Formula; System; Functional; Remark; Bader charge of the attacked B [e]; Bader charge of the leaving N [e]; Bader charge of the molecule's O [e]; Bader charge of the transferred H [e]
amorphous SiBCN containing 8 atomic percent hydrogen (modeled as Si28B24N54C8H10); reaction B-N + H2O → B-OH + H-N of one molecule with one B-N bond, transition state for attack at the B of one BN3 unit, on a typical 1.43 Å bond whose leaving N is shared by 3 B at 111° and 123° to it; r²SCAN+rVV10; "the glass is a bond-switching model; the attacked bond doesn't fully break"; 2.31; -2.15; -1.32; 0.56